Task: estimate the PBE+D3(BJ) result for Rb2SeCl3I3 (R3m, rhombohedral) (under 6 GPa pressure).
Answer: electron band mass 0.20 m0

Q: What does PBEsol give for MoCrO6 (Amm2, orthorhombic) ((001) in-plane biaxial strain of -1.5%)?
A: The electron band mass is 0.89 m0.

Q: What does LAK give for cubic LaAlO3 ((001) in-plane biaxial strain of +1%)?
A: The electron band mass is 0.55 m0.

Q: What does PBE give for Li2NiP2O7 (Imma, orthorhombic)?
A: The electron band mass is 4.69 m0.

Task: estimate the r2SCAN result for In5AlP4As2 (P3m1, trigonal).
Answer: electron band mass 0.08 m0

Q: What does WC give for MgPb2S2Se (Immm)?
A: The electron band mass is 0.22 m0.

Task: estimate the r2SCAN result for Ba2ZrPbO6 (Fm-3m) (+0.75% biaxial strain in the (111) plane).
Answer: electron band mass 0.37 m0

Q: What does PBE+D3(BJ) give for SnSSe (P-3m1, trigonal) ((0001) in-plane biaxial strain of +1.5%)?
A: The electron band mass is 0.31 m0.

Q: What does PBEsol give for Ga2Al2SnO8 (C2/m, monoclinic) ((001) in-plane biaxial strain of +1%)?
A: The electron band mass is 0.31 m0.

Task: estimate the RPBE result for Na3AgS2 (Ibam) (+1% biaxial strain in the (001) plane, other dimensions held).
Answer: electron band mass 0.37 m0

Q: What does PBE give for Zn8S2Se3Te3 (Pm) (-3% biaxial strain in the (001) plane)?
A: The electron band mass is 0.10 m0.

Task: estimate the WC result for LuGa2AlO6 (R3, rhombohedral).
Answer: electron band mass 0.32 m0